AuLu2Mg3Pd2Y [#38] | GGA-PBEsol | heat of formation -0.65 eV/atom
Bi2ClO4Sc [#123] | r²SCAN | heat of formation -2.16 eV/atom
SnC [P-4m2] | MS-B86bl | heat of formation 1.18 eV/atom
AgAuCl5Cs2F [#42] | PBEsol+D3 | heat of formation -1.40 eV/atom
CoNi5 [#123] | AM05 (remark: doubtful: it includes the strain energy of another functional's geometry) | heat of formation 0.00 eV/atom
BMg2Pd6 [#225] | SCAN (remark: doubtful: it includes the strain energy of another functional's geometry) | heat of formation -0.65 eV/atom
Fe3HfSb2Ti [#1] | MACE-MPA-0 (machine-learned potential) | heat of formation -0.31 eV/atom
HfTi2B4 [Immm] | MACE-MPA-0 (machine-learned potential) | heat of formation -0.94 eV/atom
TiNbMo2S8 [P-6m2] | r²SCAN+D3(BJ) | heat of formation -1.18 eV/atom
Cu3PtRuTa [#9] | HSE (remark: doubtful: it includes the strain energy of another functional's geometry) | heat of formation -0.06 eV/atom
Ca2Ge3LaPdPt2 [#38] | HSE | heat of formation -0.90 eV/atom
Ga2TaZn [#123] | optB88-vdW (remark: doubtful: it includes the strain energy of another functional's geometry) | heat of formation -0.02 eV/atom
FHLa2Se2 [#187] | RPA@r²SCAN | heat of formation -2.43 eV/atom
Nb2N [P42/mnm] | RPA@r²SCAN | heat of formation -0.87 eV/atom; vs experimental value: Nb2N (hexagonal, P63/mmc): formation enthalpy -253.3 kJ/mol
Ba4LiPt [#12] | r²SCAN+rVV10 | heat of formation -0.25 eV/atom
TiV2Mn [Fm-3m] | MACE-MPA-0 (machine-learned potential) | heat of formation -0.08 eV/atom